Simulation summary

HSE06 on r2SCAN geometries run on amorphous InGaZnO4 of low density (5.24 g/cm³), O atom (bonded to 1 In, 1 Ga and 1 Zn; 3.54 Å from the defect) at interstitial H (charge +1; as a hydroxyl; nearest metals Zn at 2.5 Å, Zn at 2.6 Å, Zn at 2.6 Å, In at 2.7 Å and In at 3.2 Å) (remark: such values missed their lab check; a learned potential made the glass; includes a lasting rearrangement of the glass) finished: quadrupole coupling C_Q of ¹⁷O = 4.42 MHz